{"compound": "cubic Pt6Ag2B", "space_group": "Fm-3m, No. 225", "method": "PET-MAD-S 1.6 (machine-learned potential)", "lowest optical-branch frequency at the BZ center (negative for an imaginary mode) [cm⁻¹]": 72.44}
{"compound": "rhombohedral NaLaTe2", "space_group": "R-3m, No. 166", "method": "DFT-r2SCAN", "lowest optical-branch frequency at the BZ center (negative for an imaginary mode) [cm⁻¹]": 87.28, "mean high-frequency relative permittivity": 6.290, "orientationally averaged refractive index in the long-wavelength limit": 2.508, "linear birefringence (e-ray index minus o-ray index)": -0.289}
{"compound": "rhombohedral ordered SrMg0.5Zn0.5", "space_group": "R3m, No. 160", "method": "DFT-HSE06", "lowest optical-branch frequency at the BZ center (negative for an imaginary mode) [cm⁻¹]": 70.85}
{"compound": "trigonal Cs2PbCl6", "space_group": "P-3m1, No. 164", "method": "DFT-HSE06", "lowest optical-branch frequency at the BZ center (negative for an imaginary mode) [cm⁻¹]": 34.87}
{"compound": "tetragonal BaFeRhP2", "space_group": "I-4m2, No. 119", "method": "DFT-PBEsol", "lowest optical-branch frequency at the BZ center (negative for an imaginary mode) [cm⁻¹]": 89.82}
{"compound": "downeyite (SeO2)", "system": "+0.75% shear strain between [110] and [001]", "method": "rVV10", "lowest optical-branch frequency at the BZ center (negative for an imaginary mode) [cm⁻¹]": 24.36}
{"compound": "hexagonal IrZnGa", "space_group": "P-62m, No. 189", "method": "PET-OMat-S (machine-learned potential)", "lowest optical-branch frequency at the BZ center (negative for an imaginary mode) [cm⁻¹]": 67.08}
{"compound": "monoclinic YIn2ScN4", "space_group": "Pm, No. 6", "system": "on the lattice of YIn2GaN4", "method": "DFT-r2SCAN", "lowest optical-branch frequency at the BZ center (negative for an imaginary mode) [cm⁻¹]": 79.37}
{"compound": "monoclinic ordered SnS0.5Te1.5", "space_group": "Cm, No. 8", "method": "rVV10", "lowest optical-branch frequency at the BZ center (negative for an imaginary mode) [cm⁻¹]": 30.67}
{"compound": "MoNiAl", "space_group": "Imma", "method": "PET-OMat-S (machine-learned potential)", "lowest optical-branch frequency at the BZ center (negative for an imaginary mode) [cm⁻¹]": 111.3}
{"compound": "La3SbBiAs", "space_group": "C2/c", "system": "at 0.5 GPa", "method": "DFT-r2SCAN", "lowest optical-branch frequency at the BZ center (negative for an imaginary mode) [cm⁻¹]": 65.70}
{"compound": "irarsite (IrAsS)", "space_group": "P213, No. 198", "method": "DFT-r2SCAN", "lowest optical-branch frequency at the BZ center (negative for an imaginary mode) [cm⁻¹]": 129.5, "mean high-frequency relative permittivity": 13.83, "orientationally averaged refractive index in the long-wavelength limit": 3.719, "linear birefringence (e-ray index minus o-ray index)": 0.000}
{"compound": "Al2Ga2SbAs3", "space_group": "Pmm2", "system": "+1.5% biaxial strain in the (001) plane", "method": "DFT-r2SCAN", "lowest optical-branch frequency at the BZ center (negative for an imaginary mode) [cm⁻¹]": 61.35}
{"compound": "trigonal Hf2TiS2Se4", "space_group": "P3m1, No. 156", "system": "-1.5% biaxial strain in the (0001) plane", "method": "r2SCAN+D3(BJ)", "lowest optical-branch frequency at the BZ center (negative for an imaginary mode) [cm⁻¹]": 19.60}
{"compound": "tetragonal TeS2", "space_group": "P41212, No. 92", "method": "DFT-r2SCAN", "lowest optical-branch frequency at the BZ center (negative for an imaginary mode) [cm⁻¹]": 28.64, "mean high-frequency relative permittivity": 11.60, "orientationally averaged refractive index in the long-wavelength limit": 3.405}
{"compound": "Sc4SnO8", "space_group": "C2/m", "method": "SevenNet-l3i5 (machine-learned potential)", "lowest optical-branch frequency at the BZ center (negative for an imaginary mode) [cm⁻¹]": 91.43}